Calculated properties

With r2SCAN, we obtain for the (111) surface of TaGaSi (Cmcm) a specific surface energy of 1.66 J/m^2. Calculations on a monoclinic MoGdN<sub>3</sub>(1 1 0) slab (C2/c, monoclinic) (same orientation, cut at a different position) with r2SCAN (remark: perhaps lowered by a distortion) yield a specific surface energy of 1.27 J/m^2.